Computed values

Crystal & System & Method & Remark & Minimum pseudocubic lattice parameter [angstrom] & Second-longest pseudocubic lattice parameter [angstrom] & Longest pseudocubic lattice constant [angstrom] \\
\hline
tetragonal (P42/nmc) HfO2 with Gd on 6.25% of the cation sites and compensating vacancies on 1.56% of the O sites & clamped to the polar phase's (001) plane at +3% biaxial strain, in its own lowest orientation, one quasi-random Hf30Gd2O63 cell & r²SCAN+rVV10 & not checked against measurements; the tetragonal cell is distorted, and is tetragonal only on average & 5.055 & 5.187 & 5.408 \\
antipolar orthorhombic (Pbca) Hf0.5Zr0.5O2 with Y on 12.5% of the cation sites and Ta on 12.5% of the cation sites & stress-free, one quasi-random Hf12Zr12Y4Ta4O64 cell & DFT-LDA & not checked against measurements & 4.985 & 5.036 & 5.199 \\
Hf$_{0.5}$Zr$_{0.5}$O$_2$ in the antipolar Pbca phase with Sc substituting on 6.25% of cation sites and O-site vacancies on 1.56% (compensating) plus 3.12% (uncompensated) of O sites & stress-free, one quasi-random Hf15Zr15Sc2O61 cell & GGA-PBEsol & not checked against measurements & 5.013 & 5.045 & 5.222 \\
Dy:ZrO$_2$ in the antipolar Pbca phase, 12.5 cation% Dy, with compensating V_O on 3.12% of O sites & stress-free, one quasi-random Zr28Dy4O62 cell & DFT-LDA & not checked against measurements & 5.052 & 5.095 & 5.191 \\
HfO$_2$, tetragonal, S.G. P42/nmc, 6.25% of cation sites occupied by Si & clamped to the polar phase's (111) plane at -2% biaxial strain, in its own lowest orientation, one quasi-random Hf30Si2O64 cell & GGA-PBEsol & not checked against measurements; the tetragonal cell is distorted, and is tetragonal only on average & 5.033 & 5.083 & 5.214 \\
La/Ta co-doped tetragonal ZrO$_2$ (P42/nmc) with 6.25% La and 6.25% Ta on the cation sites & clamped to the polar phase's (001) plane at -2% biaxial strain, in its own lowest orientation, one quasi-random Zr28La2Ta2O64 cell & r²SCAN+rVV10 & not checked against measurements & 4.995 & 5.185 & 5.240 \\
antipolar orthorhombic (Pbca) Hf$_{0.5}$Zr$_{0.5}$O$_2$ doped with 6.25 cat.% Ce & clamped to the polar phase's (001) plane at +1% biaxial strain, in its own lowest orientation, one quasi-random Hf15Zr15Ce2O64 cell & r²SCAN+rVV10 & not checked against measurements & 5.004 & 5.117 & 5.323 \\
tetragonal (P42/nmc) Hf0.5Zr0.5O2 with Ga on 12.5% of the cation sites and Ta on 12.5% of the cation sites & stress-free, one quasi-random Hf12Zr12Ga4Ta4O64 cell & r²SCAN & not checked against measurements; the tetragonal cell is distorted, and is tetragonal only on average & 5.031 & 5.037 & 5.305 \\
antipolar orthorhombic (Pbca) HfO2 with Lu on 3.12% of the cation sites and Nb on 3.12% of the cation sites & stress-free, one quasi-random Hf30LuNbO64 cell & DFT-LDA & not checked against measurements & 4.950 & 5.003 & 5.178 \\
Sc/V co-doped tetragonal ZrO$_2$ (P42/nmc) with 3.12% Sc and 3.12% V on the cation sites & stress-free, one quasi-random Zr30ScVO64 cell & DFT-LDA & not checked against measurements & 5.033 & 5.033 & 5.092 \\
P21/c monoclinic phase of ZrO$_2$ with La dopants on 6.25% of cation sites and Ta co-dopants on 6.25% & stress-free, one quasi-random Zr28La2Ta2O64 cell & r²SCAN & not checked against measurements & 5.185 & 5.247 & 5.363 \\
tetragonal (P42/nmc) ZrO2 with Sr on 9.38% of the cation sites and compensating vacancies on 4.69% of the O sites & stress-free, one quasi-random Zr29Sr3O61 cell & GGA-PBEsol & not checked against measurements; the tetragonal cell is distorted, and is tetragonal only on average; nearer to cubic than to tetragonal & 5.127 & 5.143 & 5.152 \\